DFT results

gas-phase ion-pair formation e⁻ + AlMe(CF3) → AlMe⁺ + CF3⁻ + e⁻ by CCSD(T)//ωB97X-D3(BJ) (remark: not checked against measurements) -> minimum energy thermochemically required for the reaction at 0 K 7.91 eV
the gas-phase dissociative ionization e⁻ + ZrCp → Zr + Cp⁺ + 2 e⁻ by r²SCAN-D4//ωB97X-D3(BJ) (remark: not checked against measurements; a ground state's spin is unsure; an atom's spin-orbit lowering may be too small) -> minimum energy thermochemically required for the reaction at 0 K 12.49 eV
the gas-phase dissociative ionization e⁻ + IrH(PF3)4 → IrH(PF3)3⁺ + PF3 + 2 e⁻ by B2GP-PLYP-D3(BJ)//ωB97X-D3(BJ) (remark: not checked against measurements) -> minimum energy thermochemically required for the reaction at 0 K 10.52 eV
gas-phase dissociative ionization e⁻ + TaCl4(NEtMe) → TaCl4 + NEtMe⁺ (rearranged) + 2 e⁻ by B2GP-PLYP-D3(BJ)//ωB97X-D3(BJ) (remark: not checked against measurements) -> minimum energy thermochemically required for the reaction at 0 K 8.67 eV
the gas-phase dissociative electron attachment e⁻ + Sn(NH2)3 → Sn(NH2)2⁻ + NH2 by CCSD(T)//ωB97X-D3(BJ) (remark: not checked against measurements) -> minimum energy thermochemically required for the reaction at 0 K 1.10 eV
gas-phase dissociative ionization e⁻ + SiI(OMe)2 → Si(OMe)2⁺ + I + 2 e⁻ by PBE0-D3(BJ)//ωB97X-D3(BJ) (remark: not checked against measurements) -> minimum energy thermochemically required for the reaction at 0 K 9.96 eV
gas-phase dissociative ionization e⁻ + PhNHMe → C7H8N (SMILES C[N]c1ccccc1) + H⁺ + 2 e⁻, parent molecule: N-methylaniline by r²SCAN-D4//ωB97X-D3(BJ) -> minimum energy thermochemically required for the reaction at 0 K 17.17 eV
W⁺ + C<sub>6</sub>H<sub>6</sub> + 2e⁻ product channel in the electron ionization of gas-phase W(C<sub>6</sub>H<sub>6</sub>) by r²SCAN-D4//ωB97X-D3(BJ) (remark: not checked against measurements; a ground state's spin is unsure) -> minimum energy thermochemically required for the reaction at 0 K 9.70 eV